Computed values

Crystal	Space group	Case	Method	Remark	Result
Pt₃Mo	#47	-	PBEsol+DMFT	-	theoretical Eg 0.00 eV
AuMgBa₂	#160	-	GGA-PBEsol	-	E_f -0.37 eV per atom
Mn2FeSn	F-43m	(110) surface, 6.3 Å film	HSE	-	E_vac − EF 4.17 eV
InGeTe₃	-	2D sheet	GGA-PBEsol	-	EA 4.27 eV
RbCo2Se2	I4/mmm	(101) surface, 11.0 Å film	r²SCAN	doubtful: it includes the strain energy of another functional's geometry	E_surf 0.53 J m⁻²
MoW₃Si₈	#65	-	GGA-PBEsol	-	density of electronic states g(E) within roughly 0.4 eV on either side of the Fermi level 0.128 states/eV per atom
cristobalite-type GeO₂	#92	(001) surface plane, 9.0-Å-thick slab	r²SCAN+D3(BJ)	-	VBM depth below vacuum 8.34 eV
ZnNiRhTa	#119	-	GGA-PBEsol	-	elastic modulus C13 189.6 GPa; elastic modulus C33 337.1 GPa; elastic modulus C44 99.87 GPa; Poisson's ratio (Hill) 0.364
Hg₂Ca₃As₃P	#8	-	PET-OMAD-S (machine-learned potential)	-	compression modulus 51 GPa
Nb2MoCo	P4/mmm	-	GGA-PBEsol	-	volume 15.1 Å³/atom
SnHf₂SSe₅	#8	2D sheet, 2 layers thick	HISS	-	VBM depth below vacuum 6.79 eV
Cu₅Ru	#12	(100) surface plane, 7.7-Å-thick slab	r²SCAN	-	E_surf 1.80 J m⁻²
AlCuNi	#63	(001) surface plane, 5.7-Å-thick slab	PET-OMat-S (machine-learned potential)	-	E_surf 1.79 J m⁻²
AlInBSb₃	#44	neutral aluminum-site vacancy (V_Al), 30-atom simulation cell	r²SCAN	-	avg. 1NN radial relaxation around the defect (+ outward, − inward) -0.341 Å; largest displacement of a host atom 0.443 Å
HgMgTe₂	#156	(112̄0) surface plane, 9.2-Å-thick slab	SCAN	-	VBM depth below vacuum 5.57 eV
Ga₃Cu₃S₂O₄	#2	-	r²SCAN	-	hole eff. mass (directional harmonic avg.) 2.227 m_e
CuY₃Mg₃Ge₂	#189	(101̄0) surface plane, 12.4-Å-thick slab	WC	-	theoretical Eg 0.00 eV
Ga₂Zn₃Ge₃N₈	#81	-	r²SCAN	-	E_f -0.37 eV per atom
Pd₈TeS	#81	-	TM	-	theoretical Eg 0.00 eV
Pd5Ag2	C2/c	(001) surface, 7.1 Å film	r²SCAN	-	E_vac − EF 4.67 eV
RhYGe	#62	(110) surface plane, 9.1-Å-thick slab	DFT-LDA	doubtful: it includes the strain energy of another functional's geometry	E_surf 1.96 J m⁻²
Sn₂BaO₃	#29	nitrogen-on-oxygen substitution (N_O) (site 2 of 3), 1 out of 12	r²SCAN	-	net spin magnetic moment per cell 1 Bohr magnetons; highest spin magnetic moment among all atomic sites 0.217 Bohr magnetons
Ga₄NP₂As	#156	(112̄0) surface plane, 9.3-Å-thick slab	HSE	doubtful: it includes the strain energy of another functional's geometry	E_surf 0.22 J m⁻²
Ru₆ZrSc₅	#71	(001) surface plane, 20.2-Å-thick slab	HISS	doubtful: it includes the strain energy of another functional's geometry	E_surf 2.15 J m⁻²